Calculated properties

| compound | symmetry | case | method | remark | calculated band gap [eV] |
|---|---|---|---|---|---|
| MoWO$_{6}$ | Pmc2$_{1}$, No. 26 | 2D sheet, 1L nanosheet | HSE06@PBE | - | 2.75 |
| PdPtSe$_{2}$S$_{2}$ | - | 2D sheet | GGA-PBE | - | 1.30 |
| Mg$_{2}$SSe | P3m1, No. 156 | - | HSE06@PBE | - | 3.58 |
| BiSbSeTe$_{2}$ | P2/m, No. 10 | 2D sheet, 2-layer stack | r²SCAN+rVV10 | - | 0.65 |
| SnGeSi | Cm, No. 8 | - | HSE06 hybrid DFT | doubtful: the step to a band edge, which was taken from another method's bands, may not hold here | 0.61 |
| SnCdS$_{2}$ | R3m, No. 160 | - | PBE+D3(BJ) | - | 0.58 |
| Ni$_{3}$Pd | Pmmm, No. 47 | (110)-oriented surface, 8.3 Å thick film | WC | - | 0.00 |
| KO$_{3}$Br | R3m, No. 160 | (11-20)-oriented surface, 6.0 Å thick film | PBE+D3(BJ) | - | 4.58 |